Crystal  Symmetry  System  Method  E_bind (> 0 is attractive) for (F_O–Ti_Hf)⁺² from F_O⁺¹ + Ti_Hf⁺¹ [eV]  E_bind (> 0 is attractive) for (F_O–Ti_Hf)⁺¹ from F_O⁺¹ + Ti_Hf⁰ [eV]  E_bind (> 0 is attractive) for (F_O–Ti_Hf)⁰ from F_O⁺¹ + Ti_Hf⁻¹ [eV]  E_bind (> 0 is attractive) for (F_O–Ti_Hf)⁻¹ from F_O⁺¹ + Ti_Hf⁻² [eV]
HfO2  Pca21  F on O's site next to Ti on Hf's site  r²SCAN  0.13  0.17  0.52  0.81